- rhombohedral C1 Se1 Ti1 Zr1 in R3m, sulfur atom occupying a selenium lattice site, 1 in every 7 substituted: SevenNet-l3i5 (machine-learned potential) substitutional energy -0.6 eV
- trigonal Ge3 Si5 in P3m1, antimony atom occupying a silicon lattice site (site 3 of 5), 1 in every 20 substituted: r²SCAN+rVV10 (remark: doubtful: it includes the strain energy of another functional's geometry) substitutional energy 1.0 eV
- B2 ScAl, palladium atom occupying an aluminum lattice site, 1 in every 16 substituted: RPBE (remark: doubtful: it includes the strain energy of another functional's geometry) substitutional energy -0.7 eV
- MgCdZnO3 in P3m1, F substituting for O (next to 3 Cd and 3 Zn), 1 in 12: PBEsol substitutional energy 0.0 eV
- hexagonal As1 Be1 Na1 in P6$_3$/mmc, boron atom occupying a beryllium lattice site, 1 in every 8 substituted: MACE-MPA-0 (machine-learned potential) substitutional energy 1.3 eV
- trigonal C1 N2 Nb2 Ta1 in P3m1, tungsten atom occupying a niobium lattice site (next to 6 N), 1 in every 8 substituted: LDA (remark: doubtful: it includes the strain energy of another functional's geometry) substitutional energy 1.0 eV
- TaMo3S8 in P-6m2, Fe substituting for Mo (site 1 of 2), 1 in 9: r²SCAN+rVV10 (remark: doubtful: it includes the strain energy of another functional's geometry) substitutional energy 3.4 eV
- rhombohedral Al2 Ga1 In1 O6 in R3, tin atom occupying an aluminum lattice site (site 2 of 2), 1 in every 8 substituted: PET-OMat-S (machine-learned potential) substitutional energy 4.7 eV
- WMoO6 in P4mm, Nb substituting for Mo, 1 in 4: r2SCAN substitutional energy -0.9 eV
- rhombohedral C1 N1 Nb1 Ta1 in R3m, tungsten atom occupying a niobium lattice site, 1 in every 7 substituted: PBEsol substitutional energy 1.9 eV
- cubic C3 Ge1 Ti4 in P$\bar{4}$3m, phosphorus atom occupying a germanium lattice site, 1 in every 4 substituted: LDA substitutional energy -2.3 eV
- LiSbSe2, Cl substituting for Se (6-fold site) in a sheet, 1 in 16: PBE+D3(BJ) (remark: doubtful: it includes the strain energy of another functional's geometry) substitutional energy -0.8 eV
- LiH in Fm-3m, Ga substituting for Li, 1 in 27: PBE substitutional energy 3.1 eV
- trigonal Ge5 Si2 Sn1 in P3m1, phosphorus atom occupying a tin lattice site, 1 in every 4 substituted: r2SCAN substitutional energy 0.1 eV
- NiSi3P4 in I-42m, As substituting for Si (site 2 of 2), 1 in 12: r2SCAN substitutional energy 1.8 eV
- trigonal Pt4 S1 Te7 in P3, bismuth atom occupying a tellurium lattice site (site 2 of 3), 1 in every 21 substituted: r2SCAN (remark: doubtful: it includes the strain energy of another functional's geometry) substitutional energy -0.1 eV
- trigonal Ga1 P1 in P3m1, tin atom occupying a gallium lattice site, 1-in-18 doping, with +0.75% equibiaxial strain parallel to (0001): LDA (remark: doubtful: it includes the strain energy of another functional's geometry) substitutional energy 1.3 eV
- trigonal Nb1 S4 Sn1 in P3m1, vanadium atom occupying a niobium lattice site, 1 in every 4 substituted: rev-vdW-DF2 substitutional energy 0.7 eV
- trigonal C5 Si3 Ti2 in P3m1, vanadium atom occupying a titanium lattice site (site 1 of 2), 1 in every 6 substituted: PBE substitutional energy 0.9 eV
- hexagonal N5 Nb3 Ta2 in P$\bar{6}$m2, titanium atom occupying a tantalum lattice site, 1 in every 8 substituted: PET-MAD-S 1.6 (machine-learned potential) substitutional energy -1.2 eV
- tetragonal O9 Pb3 Ti2 Zr1 in P4mm, fluorine atom occupying an oxygen lattice site (site 6 of 6), 1 in every 18 substituted: PBE substitutional energy -0.1 eV
- trigonal Mo1 Se1 Te3 W1 in P$\bar{3}$m1, bismuth atom occupying a tellurium lattice site (site 2 of 3), 1 in every 18 substituted: revPBE (remark: doubtful: it includes the strain energy of another functional's geometry) substitutional energy 1.5 eV
- alpha-cristobalite GeO$_2$ in P4$_1$2$_1$2, aluminum atom occupying a germanium lattice site, 1 in every 8 substituted: PBE+D3 (remark: doubtful: it includes the strain energy of another functional's geometry) substitutional energy -0.9 eV
- CaCd2P2 in P-3m1, Sn substituting for P, 1 in 12: MACE-MPA-0 (machine-learned potential) substitutional energy 1.4 eV
- hexagonal S2 W1 in P6$_3$/mmc, phosphorus atom occupying a sulfur lattice site, 1 in every 16 substituted: PBE (remark: doubtful: it includes the strain energy of another functional's geometry) substitutional energy 1.7 eV
- cubic Mn1 Ni6 Pt1 in Fm$\bar{3}$m, magnesium atom occupying a manganese lattice site, 1 in every 4 substituted: SevenNet-l3i5 (machine-learned potential) substitutional energy -0.5 eV
- hcp Ag in P6$_3$/mmc, substitutional silicon, 1 in every 36 substituted: r2SCAN (remark: doubtful) substitutional energy 0.6 eV
- Hf2W2C3 in R-3m, N substituting for C (next to 3 Hf and 3 W), 1 in 12: MACE-MPA-0 (machine-learned potential) substitutional energy -0.9 eV
- tetragonal Ag6 In1 Sn1 in P4/mmm, mercury atom occupying an indium lattice site, 1 in every 4 substituted: SevenNet-0 (machine-learned potential) substitutional energy 0.2 eV
- rhombohedral Au4 Bi1 Sn1 in R3, indium atom occupying a bismuth lattice site, 1 in every 4 substituted: MACE-MPA-0 (machine-learned potential) substitutional energy -0.2 eV
- trigonal Hf2 S3 Se3 Zr1 in P3m1, antimony atom occupying a sulfur lattice site (site 3 of 3), 1 in every 12 substituted: SevenNet-0+D3(BJ) (machine-learned potential) substitutional energy 2.8 eV
- orthorhombic PtGe, gallium atom occupying a germanium lattice site, 1 in every 16 substituted: rev-vdW-DF2 (remark: doubtful: it includes the strain energy of another functional's geometry) substitutional energy -0.6 eV